At the HSE level, Co_Hf in 1T-HfS₂ shows a nearest-neighbor Co-S distance (charge state 0) of 2.36 Å, an off-center distance of the Co dopant, charge state 0 of 0.00 Å, a nearest-neighbor Co-S distance (charge state -1) of 2.36 Å, an off-center distance of the Co dopant, charge state -1 of 0.00 Å, a nearest-neighbor Co-S distance (charge state -2) of 2.53 Å and an off-center distance of the Co dopant, charge state -2 of 0.00 Å.